Computed values

With r²SCAN, we obtain for tetragonal B5N2P2As in I-4m2 a hole mass (harmonic mean over directions) of 0.279 m_e. With vdW-DF-C09, we obtain for ScNi2P2 in P-3m1 a volume of 14.2 Å³ per atom. With GGA-PBEsol, we obtain for tetragonal AuYOSe in P4/nmm (remark: without LO-TO splitting) a top optical phonon of 502 cm⁻¹. With r²SCAN, we obtain for orthorhombic HfNa2Li2Te4 in C222 (remark: without LO-TO splitting) a top optical phonon of 462 cm⁻¹. With HSE, we obtain for monoclinic LuO2 in C2/m (remark: doubtful: it includes the strain energy of another functional's geometry) an energy of formation of -3.07 eV per atom. Calculations on rhombohedral CoNaF6 in R-3 with GGA-PBEsol yield an energy of formation of -1.81 eV per atom. With GGA-PBEsol, we obtain for tetragonal Zn2CdS3 in I-4m2 (biaxially strained by +3% in the (001) plane) a volume of 21.4 Å³ per atom. With PBEsol+SOC, we obtain for trigonal VHf2Se4Te2 in P3m1 a net moment of 0.13 μB per atom. Calculations on Ga3Al2N3As2 in R3m with GGA-PBEsol yield a calculated band gap of 0.00 eV. Calculations on monoclinic TlCaSbBr2Cl4 in C2 (-3% strain applied along the [001] axis) with r²SCAN yield a lowest optical phonon at the zone centre (negative if imaginary) of 16.46 cm⁻¹, a mean electronic relative permittivity of 3.580 and a long-wavelength refractive index (mean over directions) of 1.892. Calculations on GeSi7C2 in R3m (-2% biaxial strain in the (0001) plane) with GFN1-xTB (tight binding) yield a density of states within about 0.2 eV of the Fermi level of 0.098 states/eV per atom, an energy relative to the unstrained cell of 8.935 meV/atom and a mean in-plane stress, positive in tension of -3.898 GPa. With GFN1-xTB (tight binding), we obtain for orthorhombic ordered Sn0.25Si0.75 in Pmn21 a volume of 24.2 Å³ per atom. Calculations on rhombohedral Zn2Au2Pd in R-3m (biaxially strained by -0.5% in the (0001) plane) with MACE-MPA-0 (machine-learned potential) yield a volume of 16.0 Å³ per atom. With MACE-MPA-0 (machine-learned potential), we obtain for rhombohedral aluminium monoxycarbide in R-3m an energy of formation of -1.25 eV per atom. With HSE, we obtain for tetragonal ZnSrSi3 in I4mm an energy of formation of -0.13 eV per atom. With HSE, we obtain for trigonal Al5InSb6 in P3m1 an energy of formation of -0.26 eV per atom.